At the HSE06 level, Y2SiI2 in P-3m1, no. 164 shows a computed least direct gap of 0.88 eV. At the LDA level, Bi3Hg2K3 in Cmcm, no. 63 shows a density of 7.40 g/cm³ and a states at Fermi level of 0.043 per eV per atom. At the r2SCAN+rVV10 level, VCrI6 in P-31m, no. 162 shows an energy of formation of -0.64 eV/atom. According to r2SCAN+rVV10, NbK2Cl4F2 in C2/m, no. 12 has a largest atomic moment of 0.41 μB, a magnetisation of 0.00 T and a lead of parallel spins over the best other order of -5 meV per magnetic atom. According to r2SCAN+rVV10, orthorhombic NiMnGe in Pnma, no. 62 has a net moment of 1.09 μB/atom. According to r2SCAN, Fe2SeS3 in P21, no. 4 has an electronic permittivity by r2SCAN of 15.82. At the r2SCAN level, EuGdN2 in P4/mmm shows a density of 8.95 g/cm³, an energy above competing phases of 9 meV/atom, a cohesive energy of 5.37 eV/atom and a states at Fermi level of 0.90 per eV per atom. According to r2SCAN, BaSi6ON8 in Pnnm, no. 58 has a net moment of 0.00 μB/atom.